compound & symmetry & theory & imaginary part of the interband dielectric function at 0.5 eV & imaginary part of the interband dielectric function at 0.75 eV & imaginary part of the interband dielectric function at 1 eV & imaginary part of the interband dielectric function at 1.25 eV & imaginary part of the interband dielectric function at 1.5 eV & imaginary part of the interband dielectric function at 2 eV \\
\hline
Ni₅RhPt₄ & P4/mmm & r2SCAN & 88 & 48 & 40 & 36 & 33 & 23 \\